Simulation summary

formula	case	method	remark	Fermi level position above the In0.5Ga0.5As VBM where the stable charge state changes between 0 and -1 [eV]
As dangling-bond site (back-bonded to one As, one Ga and one In) with the As replaced by Se, near the Al2O3/As-terminated In0.5Ga0.5As(001) interface	0.9 Å deep in In0.5Ga0.5As, interface 1, top As-terminated In0.5Ga0.5As(001)/Al2O3 interface	HSE06	one site in one model; one charge is only metastable; this method missed its lab check	0.87